When a (010) film of PdNiSi2 (about 12 Å thick (on the ordered crystal's own axes)) is calculated with DFT (PBEsol), the WF is 4.4 eV.
When an isolated sheet of monoclinic TiSnS2Se2 (space group P2/m, No. 10) (number of layers: 1) is calculated with DFT-LDA, the WF is 6.0 eV.